First-principles data

We ran r2SCAN+rVV10 on CoCp2 adsorbed on bare In0.5Ga0.5As(110) (molecular adsorbate, areal density 0.69 nm⁻²) (remark: the alloy is an ordered stand-in) and found that its min. d(C–In), adsorbate C to surface In is 2.55 Å, its largest change in d(Co–C) from the free to the adsorbed molecule is 0.059 Å and its largest change in C-C bond length on adsorption is 0.029 Å.